First-principles data

Formula  Symmetry  Functional  Computed band gap [eV]
In2Al3P5  No. 119  HSE  2.23